Calculated properties

NaSbSe2 (space group Fd-3m, No. 227) by r2SCAN -> density 4.89 g/cm³, energy above competing phases 37 meV/atom, cohesive energy 2.89 eV/atom; vs experiment: NaSbSe2 (β, NaCl type, high-temperature modification, Fm-3m): density 4.73 g/cm³ (X-ray density)
SnIn2ZnP4 (space group I-4, No. 82) by r2SCAN+rVV10 -> density 4.67 g/cm³, energy above competing phases 3 meV/atom, cohesive energy 3.38 eV/atom
Zn4Pt (space group Cmcm, No. 63) by r2SCAN -> density 10.85 g/cm³, energy above competing phases 33 meV/atom, cohesive energy 2.64 eV/atom, states at Fermi level 0.22 per eV per atom
scandium monoxide (space group Pmmn, No. 59) by r2SCAN -> density 3.52 g/cm³, energy above competing phases 76 meV/atom, cohesive energy 6.57 eV/atom, states at Fermi level 0.21 per eV per atom
TiKAs (space group P4/nmm, No. 129) by r2SCAN -> density 2.73 g/cm³, energy above competing phases 90 meV/atom, cohesive energy 3.51 eV/atom, states at Fermi level 0.69 per eV per atom
AuAgSiSe3 (space group Cc, No. 9) by r2SCAN+rVV10 -> density 6.66 g/cm³, energy above competing phases 31 meV/atom, cohesive energy 3.60 eV/atom
YTc2 (space group Fd-3m), no spin by r2SCAN -> density 8.57 g/cm³, cohesive energy 5.69 eV/atom, states at Fermi level 1.132 per eV per atom
HfOSe (space group P213) by r2SCAN -> density 9.28 g/cm³, energy above competing phases 65 meV/atom, cohesive energy 6.52 eV/atom
GaZn3Mg6 (space group P63mc, No. 186) by revTPSS -> density 3.58 g/cm³, states at Fermi level 0.30 per eV per atom
Y2BaTe3 (space group P-3m1, No. 164) by r2SCAN+rVV10 -> density 5.89 g/cm³, energy above competing phases 29 meV/atom, cohesive energy 4.78 eV/atom, states at Fermi level 0.46 per eV per atom
Ca3La3Bi2Te4 (space group P-3m1) by rev-vdW-DF2 -> density 6.04 g/cm³, energy above competing phases 15 meV/atom, states at Fermi level 0.25 per eV per atom
1T-zirconium ditelluride (space group P-3m1, No. 164) by r2SCAN -> density 5.90 g/cm³, energy above competing phases -85 meV/atom, cohesive energy 4.47 eV/atom, states at Fermi level 0.14 per eV per atom; vs experiment: density 6.38 g/cm³, cohesive energy 4.58 eV per atom (heats of formation)